Simulation summary

orthorhombic LaGd₂Al₃F₁₈ (Immm) | HISS (remark: doubtful: it includes the strain energy of another functional's geometry) | alloy formation enthalpy from the Fm3̄m parent compounds LaAlF₆ and GdAlF₆: 2.958 meV atom⁻¹